DFT results

Mg2HgZnO4 (Amm2), (010) surface, 4.0 Å slab | PBE (remark: doubtful: the cells may differ in a second way, such as a distortion that only some of them made, so their differences needn't come from the stated change) | WF: 4.8 eV
RuIr2NiAl4 (R-3m) | LAK (remark: doubtful: it includes the strain energy of another functional's geometry) | formation energy from the elements: -0.9 eV per atom
ordered Al0.5In1.5O3 (R3) | PBE | calculated energy band gap: 1.6 eV
ordered MgI0.75Br1.25 (Cm) | PBE0@PBE | calculated energy band gap: 5.4 eV
beta-Si3N4, (0001) surface, 5.9 Å slab | PBEsol | ionization potential (IP): 6.2 eV
MnBiSbTe4 (R3m) | LDA | formation energy from the elements: -0.1 eV per atom
Tl4In4ICl3Br4 (I4mm) | MACE-MPA-0 (machine-learned potential) | formation energy from the elements: -0.9 eV per atom
In5Sb4Bi (Imm2) | PBEsol (remark: doubtful) | VRH shear modulus G: 17.00 GPa | Young's modulus (Voigt–Reuss–Hill average): 44.84 GPa | ν_VRH: 0.318
GeSb2Se4 (R3m), 2D sheet, 2-layer-thick film | r2SCAN (remark: doubtful) | WF: 5.8 eV
2H-WSSe, 2D sheet, 1L | PBE (remark: doubtful) | ionization potential (IP): 5.0 eV
GeBi2Se4 (R3m), Li substituting for Ge, 1 in 4 | r2SCAN+rVV10 | M_tot per cell: 0.999 Bohr magnetons | largest atomic spin magnetic moment: 0.194 Bohr magnetons
MoSi2, (001) film, about 8 Å thick, with Ge for the outermost Si | PBEsol (remark: doubtful) | DOS within ~0.2 eV of EF: 0.586 states/eV per atom
RuCu (R-3m), (10-10) surface, 3.8 Å film | PBEsol | DOS within ~0.2 eV of EF: 1.520 states/eV per atom
Fe (Fm-3m), (001) surface, 11.9 Å slab | PBE (remark: doubtful) | WF: 4.9 eV [observed: Fe (Im-3m): work function = 4.4 eV ((001) face, approximate value)]
SiC3 (C2) | r2SCAN | crystallographic density Dx: 3.470 g/cm³ | average nearest-neighbor distance: 1.671 angstrom | unit-cell parameter a: 6.098 angstrom | lattice parameter b: 6.121 angstrom | c: 4.939 angstrom | β (conventional cell): 93.08 deg
Cs2SiF6 (Fm-3m) | HSE06 | calculated energy band gap: 9.5 eV
rock-salt CsF (Fm-3m), (110) surface, 6.3 Å slab | PBEsol | average nearest-neighbor distance: 2.893 angstrom | film thickness measured between the outermost atomic centers: 4.047 angstrom | shortest interatomic distance: 2.868 angstrom
tetragonal LiH2N, neutral H monovacancy (site 1 of 2), relative to the pure elements, supercell of 32 atoms | PBE (remark: doubtful: it includes the strain energy of another functional's geometry) | defect formation energy: 2.3 eV
GaAl5As6 (P3m1), In at the Al position (site 4 of 5), 1 out of 15 | PBE | energy of substitution: 0.6 eV
La2Co2O3Se2 (I4/mmm), (100) surface, 4.0 Å slab | PBEsol (remark: not the ground state) | average nearest-neighbor distance: 2.234 angstrom | film thickness measured between the outermost atomic centers: 4.146 angstrom | shortest interatomic distance: 2.038 angstrom
WMo3SSe7 (P3m1) | PBE | calculated maximum bandgap in the neighbourhood of the Fermi energy: 0.685 eV | calculated highest occupied to lowest unoccupied eigenvalue gap: 0.685 eV
Li4GeSiS6 (Cm) | PBEsol | harmonic mean of the directional hole effective masses: 1.821 m₀
CdZn2O3 (P3m1), In at the Cd position, 1 out of 4 | PET-OMAD-S (machine-learned potential) | energy of substitution: -0.8 eV
Na8TeSeO10 (P1) | HSE06@PBE | calculated energy band gap: 3.1 eV